compound, case, method, shortest Ce–O(carboxyl) bond length [Å], largest distance from Ce to a coordinated carboxyl O atom [Å], Ce–O(hydroxide) bond distance [Å], shortest Ce–O(water) distance [Å], maximum Ce–O distance to coordinated water [Å]
[Ce(C2O4)2(OH)(H2O)2]²⁻(aq), "distorted capped trigonal prismatic, doublet, ligand bound by 4 carboxyl O; ligand, in any protonation state: oxalate", B3LYP-D4/C-PCM with no outer waters, 2.459, 2.479, 2.317, 2.643, 2.907